Computed values

HSE06 run on C9H11Cd2NO13 (space group P-1, No. 2), (001) slab, outermost layer a half-occupied layer of H, subsurface H2O, from the bulk band edges finished: electron affinity (EA) = 2.61 eV
r2SCAN run on m-ZrO2, magnesium–silicon defect pair (MgZr–SiZr) finished: metastable (-/2-) charge transition level above the VBM = 0.62 eV
HSE06 run on CuBSeS (space group Cc), (010) surface, ending in Se over Cu, from the bulk band edges finished: ionisation energy = 5.54 eV
r2SCAN run on AlSc3O (space group Cmcm, No. 63), (010) slab, outermost layer a half-occupied layer of O, subsurface Sc finished: surface energy = 1.47 J/m²
r2SCAN+rVV10 with HSE06 band edges run on rocksalt PbTe (space group Fm-3m, No. 225), iodine-on-tellurium substitution (ITe) (remark: further charges may be stable) finished: (+/0) charge transition level above the VBM = 1.15 eV, (+/0) charge transition level below the CBM = 0.00 eV
r2SCAN with HSE06 band edges run on LaPS (space group Pnma), La vacancy, site 4c at 0.48 0.25 0.85, in the growth that favours it most (remark: further charges may be stable) finished: defect formation energy with E_F halfway between the VBM and CBM = 2.46 eV
r2SCAN with HSE06 band edges run on 15R-SiC, phosphorus-on-carbon substitution (PC), Wyckoff position 3a (0, 0, 0.32) finished: (+/0) charge transition level above the VBM = 2.81 eV, (+/0) charge transition level below the CBM = 0.05 eV [experiment: SiC (4H, P63mc): defect level below the conduction band = 120 meV, or 0.12 eV (for P, donor, cubic site); SiC (6H, P63mc): defect level below the conduction band = 80 meV (for P, donor, shallowest level)]
r2SCAN with HSE06 band edges run on Ba3SiO5 (space group I4/mcm, No. 140), carbon-on-oxygen substitution (CO), 16l site at (0.13, 0.63, 0.34) (remark: further charges may be stable) finished: unpaired-spin count for q = +3 = 1, unpaired-spin count for q = +1 = 1, unpaired-spin count for q = 0 = 2, unpaired-spin count for q = -1 = 1, unpaired-spin count for q = -2 = 0.00
HSE06 run on chalcopyrite SnZnN2 (space group I-42d, No. 122), vacant zinc site (VZn) (remark: further charges may be stable) finished: (2+/2-) charge transition level above the VBM = 1.06 eV, (2+/2-) charge transition level below the CBM = 0.11 eV
r2SCAN+rVV10 run on In7GaP8 (space group F-43m), neutral P vacancy, site 16e at 0.88 0.88 0.88, P-rich finished: E_f (unrelaxed) = 3.23 eV, Δμ_tot = 1 μB
r2SCAN with HSE06 band edges run on ZnCu2SiTe2S2 (space group C2, No. 5), phosphorus-on-silicon substitution (PSi) finished: emission FWHM at 300 K for hole capture in charge state 0 = 0.30 eV
r2SCAN+rVV10 run on MgSbS2Br (space group C2/m, No. 12) finished: volume per atom = 23.2 Å^3/atom